Computed values

## Ni2ZrB2 (I4/mmm), (110) slab, non-spin-polarized
r2SCAN meta-GGA results
surface energy: 2.69 J/m2

## Sm5Bi4Te (I4/m)
r2SCAN+rVV10 results
formation energy: -1.31 eV/atom

## CdGeSbP (Cc)
r2SCAN+rVV10 results
net magnetic moment: 0.00 μB/atom

## Au12Pd5La2 (R-3m)
r2SCAN meta-GGA results
volume: 19.0 Å³/atom

## LaSbO4 (P2_1/c)
HSE06 hybrid DFT results
calculated band gap: 5.00 eV

## NbRuO4 (Cmmm)
r2SCAN meta-GGA results
shear modulus: 85 GPa
Young's modulus: 229 GPa

## InPdSb (P4_2/mmc)
r2SCAN+rVV10 results
elongation of the equilibrium shape: 1.11
flatness of the equilibrium shape: 1
share of the equilibrium shape on its main form of face: 37 %
mean surface energy of the equilibrium shape: 0.815 J/m²
formation energy of a 5 nm particle: -0.248 eV per atom
sphericity of the equilibrium shape: 0.96

## PbVTeO6 (P-31c)
r2SCAN+U results
density: 6.42 g/cm³
energy above competing phases: -3 meV/atom

## Li3Cu8 (P-1), (012) surface
r2SCAN meta-GGA results
surface energy: 1.19 J/m2

## Nb2CS2 (R-3m)
r2SCAN+D4 results
density: 5.40 g/cm³
energy above competing phases: 38 meV/atom
states at Fermi level: 0.31 per eV per atom

## LiSnSbSe3 (P3m1)
r2SCAN+rVV10 results
net magnetic moment: 0.00 μB/atom

## IrNi2Nb (Cmcm), (110) slab, non-spin-polarized
r2SCAN meta-GGA results
work function: 5.00 eV

## SnHg2Se4 (I-4)
G0W0 with spin-orbit coupling results
calculated band gap: 0.97 eV

## Ru2Y5O12 (C2/m)
r2SCAN meta-GGA results
volume: 13.1 Å³/atom

## AuPt3 (R-3m)
r2SCAN meta-GGA results
net magnetic moment: 0.00 μB/atom

## As2TeSe2 (C2/m)
vdW-DF3-opt2 results
volume: 25.4 Å³/atom

## In2AsP (I-42d), (102) slab
r2SCAN+rVV10 results
surface energy: 0.77 J/m2

## MgB2O4 (C2/c)
a learned potential, on slabs that it relaxed and DFT didn't results
mean surface energy of the equilibrium shape, from slabs that a learned potential relaxed and DFT didn't: 0.95 J/m²
share of the equilibrium shape on its main form of face, from slabs that a learned potential relaxed and DFT didn't: 38 %
flatness of the equilibrium shape, from slabs that a learned potential relaxed and DFT didn't: 1.296
elongation of the equilibrium shape, from slabs that a learned potential relaxed and DFT didn't: 1.69
sphericity of the equilibrium shape, from slabs that a learned potential relaxed and DFT didn't: 0.86

## Nb8MgY7O32 (P1)
r2SCANh results
density: 5.43 g/cm³
energy above competing phases: 46 meV/atom

## In2SnTe (I-42d), start: HSE06
G0W0 from HSE06 results
least direct gap by G0W0 from HSE06: 0.35 eV
excess of the least direct gap over the band gap by G0W0 from HSE06: 0.00 eV

## InZnAsTe (Pmn2_1)
r2SCAN+rVV10 results
volume: 28.1 Å³/atom

## Rh4La3P4 (Immm)
r2SCAN meta-GGA results
volume: 18.6 Å³/atom

## Ni3Hf (R-3m), (0001) slab, non-spin-polarized
r2SCAN+rVV10 results
surface energy: 2.64 J/m2

## AgRuTi4 (P4/mmm)
r2SCAN meta-GGA results
net magnetic moment: 0.00 μB/atom

## Na3AsSe3 (P213)
r2SCAN+rVV10 results
net magnetic moment: 0.00 μB/atom

## SrTiN2 (P4/nmm), neutral N vacancy, N-rich
r2SCAN meta-GGA results
formation energy: 2.94 eV

## W2Be (I4/mcm), no spin
r2SCAN meta-GGA results
formation energy: -0.10 eV/atom

## Ga2Co3Mn3 (Pmmm), (001) slab
r2SCAN meta-GGA results
remark: on the MnGa side of (001), next to Ga and Mn
energy of H2O's fragments side by side in r2SCAN: -0.33 eV

## ZrHf4C4 (I4/m), (001) slab
RPBE results
adsorption energy of CO by RPBE: -2.482 eV

## Cd2HgSe2S (Cmc2_1), (110) slab
r2SCAN+rVV10 results
semilocal electron affinity: 5.17 eV
semilocal ionisation energy: 5.82 eV

## Ru3Ta (P6_3/mmc), (30-31) slab
r2SCAN meta-GGA results
surface energy: 2.75 J/m2

## Al9Sr19N9 (C2/m)
r2SCAN+rVV10 results
bulk modulus: 36 GPa